First-principles data

Task: estimate the PBE+D3(BJ) result for W2S3Se (space group Cm, No. 8).
Answer: a-axis lattice constant 12.43 Å, unit-cell edge length b 3.189 Å, unit-cell parameter c 5.517 Å, ρ_calc 8.331 g/cm3, nearest-neighbor distance averaged over all atoms 2.427 Å and conventional unit cell angle β 98.40 °

Task: estimate the GGA-PBEsol result for Ge substituting for P (4-fold site) in Cu4TiP2As2 (space group P4/mmm) (1 in 8).
Answer: a-axis lattice constant 3.554 Å, unit-cell parameter c 11.42 Å, mean distance between the dopant and its 4 nearest neighbours 2.611 Å and relative change in volume per atom 0.918 %

Task: estimate the GGA-PBEsol result for Na3VO4 (space group I-42m).
Answer: a-axis lattice constant 5.008 Å, unit-cell parameter c 9.520 Å, ρ_calc 2.559 g/cm3, nearest-neighbor distance averaged over all atoms 1.939 Å and closest atom–atom distance 1.720 Å
In the lab, Na3VO4 (cubic) shows a density of 2.722 g/cm³.

Q: What does GGA-PBEsol give for the point defect S_N in w-BN (1-in-18 replacement)?
A: The a-axis lattice constant is 2.574 Å, the unit-cell parameter c is 4.274 Å, the mean distance between the dopant and its 4 nearest neighbours is 1.801 Å and the relative change in volume per atom is 4.182 %.

Task: estimate the r²SCAN result for the point defect Bi_Ge in ZrGeO4 (space group P4/nbm, No. 125) (1-in-4 replacement).
Answer: a-axis lattice constant 5.174 Å, unit-cell parameter c 4.893 Å, mean distance between the dopant and its 4 nearest neighbours 2.094 Å and relative change in volume per atom 5.625 %

Task: estimate the GGA-PBEsol result for the point defect Zn_Al (site 1 of 5) in Al10MoW (space group P312, No. 149) (x_Zn = 3.33%).
Answer: a-axis lattice constant 4.876 Å, unit-cell parameter c 8.822 Å, mean distance between the dopant and its 12 nearest neighbours 2.773 Å and relative change in volume per atom -0.150 %

Q: What does GGA-PBEsol give for RuSnBa2O6 (space group P4/mmm, No. 123)?
A: The a-axis lattice constant is 4.027 Å, the unit-cell parameter c is 8.260 Å, the ρ_calc is 7.319 g/cm3, the nearest-neighbor distance averaged over all atoms is 2.182 Å and the average nearest-neighbor distance around Ru (CN = 6) is 2.019 Å.

Task: estimate the GGA-PBE result for the point defect Pb_Al in Al2CaSi2 (space group P-3m1, No. 164) (1-in-12 replacement).
Answer: a-axis lattice constant 4.209 Å, unit-cell parameter c 7.091 Å, mean distance between the dopant and its 4 nearest neighbours 2.732 Å and relative change in volume per atom 2.293 %